DFT results

Q: What does PET-OMat-S (machine-learned potential) give for V2ZnN [R-3m]?
A: The shear modulus (Hill average) is 79.24 GPa, the Young's modulus (Hill average) is 200.1 GPa, the elastic constant C11 is 269.1 GPa, the elastic constant C12 is 59.11 GPa, the elastic constant C13 is 94.91 GPa and the elastic constant C33 is 227.4 GPa.

Q: What does r2SCAN give for CdRh2Sn [Fm-3m, No. 225]?
A: The volume is 16.3 Å³/atom.

Q: What does HSE06+BSE give for MgZn2O3 [I-4m2] (+2% biaxial strain in the (001) plane)?
A: The refractive index at 589 nm with excitons is 2.081.

Task: estimate the PET-OMat-S (machine-learned potential) result for Sc3Zr [P4/mmm, No. 123].
Answer: elastic constant C44 31.65 GPa, Poisson's ratio (Hill average) 0.325, longitudinal speed of sound in a polycrystal 4.729 km/s, transverse speed of sound in a polycrystal 2.408 km/s and elastic Debye temperature 278.0 K

Task: estimate the PBEsol result for Mg2ZrCu [P4/mmm, No. 123].
Answer: elastic constant C13 55.95 GPa, elastic constant C33 105.2 GPa, elastic constant C44 62.74 GPa, Drude plasma energy (mean over directions) 5.466 eV, Drude plasma energy (in the basal plane) 6.035 eV and Drude plasma energy (along c) 4.100 eV

Task: estimate the r2SCAN result for RbKAu2SeS [Amm2] (-0.5% biaxial strain in the (001) plane).
Answer: volume 30.2 Å³/atom

Task: estimate the PBEsol result for Ba2GeO4 [Fddd, No. 70].
Answer: elastic Debye temperature 229.1 K

Task: estimate the WC result for Au5InSb [P4/mmm, No. 123].
Answer: volume 20.2 Å³/atom

Q: What does r2SCAN give for MgB2O4 [Cccm, No. 66] (remark: without LO-TO splitting)?
A: The highest zone-center phonon is 1268 cm-1.

Task: estimate the PBEsol result for Ti2Cr [Cmcm, No. 63] (-1.2% uniaxial strain along [010]).
Answer: calculated band gap 0.00 eV

Task: estimate the HSE06+D3(BJ) result for Y3BiSe4F4 [P3m1, No. 156].
Answer: hole mass (harmonic mean over directions) 0.653 m_e, shear modulus (Hill average) 43.29 GPa, Young's modulus (Hill average) 110.1 GPa, elastic constant C11 174.9 GPa, elastic constant C12 88.70 GPa and elastic constant C13 37.09 GPa

Task: estimate the RPA@r2SCAN result for Ti3Ru [Immm].
Answer: formation energy -0.37 eV/atom

Q: What does HSE06 give for Nb4VMo [P-3m1]?
A: The bulk modulus is 192 GPa.

Q: What does HSE06 give for SnO2 [Pbca, No. 61] (+1.5% biaxial strain in the (001) plane)?
A: The strain normal to the (001) plane is -1.431 %.

Task: estimate the Stillinger-Weber (force field) result for Hg3S2Se [Cmc21, No. 36].
Answer: volume 26.1 Å³/atom

Q: What does HSE06 give for Nb2VC3 [P4/mmm] (remark: doubtful: it includes the strain energy of another functional's geometry)?
A: The formation energy is -0.57 eV/atom.

Task: estimate the HSE06+D3(BJ) result for Zr3SSe5 [P3m1] (at 1 GPa).
Answer: calculated band gap 0.54 eV

Q: What does HSE06 give for CuInSSe [Cc, No. 9]?
A: The volume is 23.1 Å³/atom.

Q: What does LDA give for NbPt2Ag [P4/mmm, No. 123]?
A: The density of states within about 0.2 eV of the Fermi level is 0.732 states/eV per atom and the mean Fermi velocity is 3.675 10⁵ m/s.

Task: estimate the PBEsol result for Hf2CGe [R3m].
Answer: volume 15.5 Å³/atom

Task: estimate the PBEsol result for LaNiZnGe2 [I-4m2] (on the lattice of LaPdZnGe2).
Answer: resistivity at 300 K 31.9 μΩ cm

Task: estimate the PBEsol result for BaLuO6I [P312].
Answer: volume 16.3 Å³/atom

Q: What does MACE-MPA-0 (machine-learned potential) give for Li2CuAsS4 [I-42m]?
A: The shear modulus (Hill average) is 17.63 GPa, the Young's modulus (Hill average) is 45.92 GPa, the elastic constant C11 is 54.09 GPa, the elastic constant C12 is 35.10 GPa, the elastic constant C13 is 29.65 GPa and the elastic constant C33 is 52.63 GPa.

Task: estimate the r2SCAN result for Cd2Hg2S3Se [Amm2].
Answer: calculated smallest direct gap 0.448 eV